Calculated properties

We ran r2SCAN+rVV10 on a Ti atom (in C6H18N3Ti; bonded to 3 N, and to F of the surface) of reacted Ti(NMe2)4 (split into C6H18FN3Ti (with F from the slab, with no bond to the surface) and C2H6N (on Si)) on F-covered Si(100)-p(2×1) with all dimers doubly occupied (one F per dimer Si) (adsorbate coverage of 0.85 per nm²) (remark: other products may be lower) and found that its bond distance R(Ti–N) is 1.88 angstrom, its titanium–fluorine bond distance to the surface is 1.89 angstrom and its vertical distance above the highest heavy atom of the adsorbate-free surface is 2.2 angstrom.